{"formula": "gas-phase ion-pair formation e⁻ + ScCl2(NHtBu) → ScCl2⁻ + NHtBu⁺ (rearranged) + e⁻", "xc": "B2GP-PLYP-D3(BJ)//ωB97X-D3(BJ)", "remark": "not checked against measurements", "minimum energy thermochemically required for the reaction at 0 K [eV]": 7.70}
{"formula": "bixbyite In2O3", "sg": "Ia-3", "case": "Mg on In's site, on the In site with 6 O neighbours at a mean 2.19 Å, net spin 2 μB at charge +1 and 1 μB at charge 0", "xc": "HSE06", "remark": "the same atoms are lower as another defect; from an extrapolated curve; such values missed their lab check", "reorganization energy in charge state +1, from the optimized geometry of charge state 0 [eV]": 0.70, "S (q = +1, from the q = 0 geometry)": 25}
{"formula": "monoclinic HfO2", "sg": "P21/c", "case": "C on O's site next to La on Hf's site, charge 0, spin 1/2, on the O site with 4 Hf at a mean 2.20 Å, about C1 symmetry, nucleus: O with 1 C at 1.40 Å and 3 Hf at 2.21 to 2.38 Å, 1.4 Å from the atom with the most spin", "xc": "HSE06", "smallest-magnitude principal value of the ¹⁷O hyperfine tensor [MHz]": 9.00, "¹⁷O principal hyperfine coupling constant (middle by magnitude) [MHz]": 10.6, "¹⁷O A-tensor eigenvalue of largest magnitude [MHz]": -87.9, "A_iso^core(¹⁷O) [MHz]": 27.2}
{"formula": "a free-standing (001) film of 6 cation layers cut from monoclinic (P21/c) ZrO2", "case": "2×1 cell, bare, doped with 2 Dy for Zr and 1 O vacancy per 54 Å² cell, dopants in the second cation layer", "xc": "r2SCAN+rVV10", "remark": "this method missed its lab check; includes a lasting rearrangement of the host; includes the doped film's leaving its phase with the dopants in the middle", "energy change on moving Dy from the film's middle to the site, negative if favorable [eV per Dy]": -0.204}
{"formula": "isolated Co adatom on Cu(100) whose top layer contains W at a fraction of 1/4", "xc": "RPBE", "remark": "the same calculation in r2SCAN+rVV10 missed its lab check on metal adatoms; the adatom is metastable, as it's lower once it enters or rearranges the surface; the adatom is partly embedded, or the surface buckles under it; the added element's arrangement is assumed", "Eb of the adatom relative to the free atom (negative = bound) [eV]": -4.370}
{"formula": "amorphous In-Ga-Zn oxide (In:Ga:Zn = 4:1:1)", "case": "O atom (bonded to 3 In and 1 Zn at 2.04 to 2.38 Å), defect-free, quenched sample 6", "xc": "r2SCAN", "remark": "such values missed their lab check; a learned potential made the glass", "oxygen-17 quadrupolar coupling C_Q [MHz]": -1.54, "electric field gradient asymmetry parameter": 0.57}
{"formula": "reaction HI* → H* + I* on Ir(111) precovered with 2.5 Me-amd per nm²", "case": "1.61 nm² cell, Me-amd: N,N'-dimethylacetamidinate", "xc": "r2SCAN+rVV10//rev-vdW-DF2", "remark": "the same calculation in rev-vdW-DF2 missed its lab check on clean surfaces' barriers; the saddle is mainly another motion than the bond's breaking", "activation energy from the adsorbed reactant [eV]": 0.23, "reverse barrier height, Eb,rev, from products at infinite separation on the surface [eV]": 2.26}
{"formula": "gaseous AlMe(NMe2)", "case": "name: (dimethylamido)(methyl)aluminium", "xc": "binary-encounter-Bethe (BEB) theory on G0W0 levels//ωB97X-D3(BJ)", "remark": "not checked against measurements", "electron-impact ionisation rate coefficient for Maxwellian electrons at kT = 2 eV [m³/s]": 8.8e-16, "electron-impact ionisation rate coefficient for Maxwellian electrons at kT = 3 eV [m³/s]": 5.2e-15, "electron-impact ionisation rate coefficient for Maxwellian electrons at kT = 5 eV [m³/s]": 2.7e-14, "electron-impact ionisation rate coefficient for Maxwellian electrons at kT = 10 eV [m³/s]": 1.2e-13}